Simulation summary

Hf2Co4Ga3 (C2/m, no. 12) by DFT (PBEsol) → B0 166 GPa